{"formula": "Mn solute at the Σ5 (310)[001] STGB in bcc Mo", "case": "taking the place of molybdenum atoms, 1.27 solute atoms per square nanometre", "xc": "LDA + Landauer transport", "remark": "the same calculation in r2SCAN missed its lab check on pure metals' clean boundaries; the functionals differ widely on the added resistance; what a magnetic solute adds depends strongly on the functional; the functionals differ on the solute's moment; may not be converged", "specific resistance added to the clean boundary's [fΩ m²]": 0.033, "specific resistance [fΩ m²]": 0.663, "mean electron reflection probability [%]": 45.9, "Landauer conductance per area [×10¹⁵ S/m²]": 0.6923}
{"formula": "amorphous In-Ga-Zn-O (In:Ga:Zn = 1:1:4)", "case": "O atom (bonded to 1 In, 1 Ga and 2 Zn; 3.58 Å from the defect) at interstitial H (charge -1; as a hydroxyl; nearest metals Zn at 2.4 Å, Zn at 2.4 Å, Ga at 3.1 Å, In at 3.4 Å and Ga at 3.4 Å)", "xc": "r2SCAN", "remark": "such values missed their lab check; a learned potential made the glass; metals trap two of the electrons, and in HSE06 such forms are almost never as stable as charge +1", "quadrupole coupling C_Q of ¹⁷O [MHz]": -2.63, "field-gradient asymmetry η": 0.62}
{"formula": "PtCl2(CO)2 + Zn(C2H5)2 → Pt(C2H5)Cl(CO)2 + Zn(C2H5)Cl ligand-exchange transition state in the gas phase", "case": "on the singlet potential energy surface", "xc": "ωB97X-D3(BJ)", "magnitude of the imaginary frequency [cm-1]": 149, "Cl-Zn distance (additional bond between the two reactants) [Å]": 2.64, "Cl-Zn Mayer bond order (additional bond between the two reactants)": 0.23, "total Hirshfeld charge on the first reactant's atoms [e]": 0.10}
{"formula": "Hf adatom on suspended graphene with a double vacancy in which 4 of the edge carbons are substituted by N", "xc": "HSE06+rVV10 on r2SCAN+rVV10 geometries", "remark": "the same calculation in r2SCAN+rVV10 missed its lab check", "binding energy (at its deepest site, against the free atom, positive if bound) [eV]": 9.36, "energy relative to the free atom (at the transition state for passing through) [eV]": -7.99, "energy relative to an adatom on the pristine sheet (at its deepest site) [eV]": -7.74, "energy relative to an adatom on the pristine sheet (at the transition state for passing through) [eV]": -6.37}
{"formula": "amorphous In-Zn oxide (In:Zn = 1:5)", "case": "O atom (bonded to 1 In and 4 Zn; to 1 In and 3 Zn without the defect; 3.99 Å from the defect) at interstitial H (charge -1; as H on metal; nearest metals Zn at 1.6 Å, Zn at 1.9 Å, Zn at 2.4 Å, Zn at 2.4 Å and Zn at 2.9 Å)", "xc": "r2SCAN", "remark": "not checked against measurements; a learned potential made the glass; usually not the lowest form at this charge; without the cell's charged background, about 0.2 eV higher per unit of positive charge; with the core hole its sign may differ", "initial-state O 1s binding-energy shift (relative to its element's mean in the defect-free film) [eV]": -0.06, "initial-state O 1s binding-energy shift (relative to the same atom without the defect) [eV]": -0.14}
{"formula": "Pd3Ga7", "sg": "Im-3m", "case": "r2SCAN structure", "xc": "r2SCAN", "mean Fermi velocity [×10⁵ m/s]": 9.72}
{"formula": "splitting of the silicon–hydrogen bond of Si(OSiH3)2(SiH3)–H (a cluster mimicking the native oxide film on silicon) by HF2⁻ in water", "case": "3 additional explicit water molecules, 1 M etchant, associative mechanism", "xc": "ωB97M-V/C-PCM//B3LYP-D4", "remark": "this method missed its lab check; the change with temperature is unreliable; a lower path may exist", "log10 of the Eyring rate per bond in s⁻¹ (80 °C, 1 mol/L of etchant)": -4.0}
{"formula": "the gas-phase dissociative ionization e⁻ + PN → P⁺ + N + 2 e⁻", "case": "parent molecule: phosphorus mononitride", "xc": "r2SCAN-D4//ωB97X-D3(BJ)", "remark": "not checked against measurements", "thermochemical threshold energy at 0 K [eV]": 16.51}